zinc-blende SiGe (space group F-43m), interstitial vanadium (V, which isn't a vacancy), an ordered alloy, charge 0, spin 1/2, about C3v symmetry, nucleus: Ge with 4 Si at 2.38 to 2.40 Å, 4.91 Å from the atom with the most spin by r2SCAN on HSE06 geometries (remark: the ground state is unsure; the isotropic part lacks core polarization) => isotropic ⁷³Ge hyperfine coupling a -24.3 MHz, axial ⁷³Ge hyperfine coupling b (A∥ = a + 2b) -1.84 MHz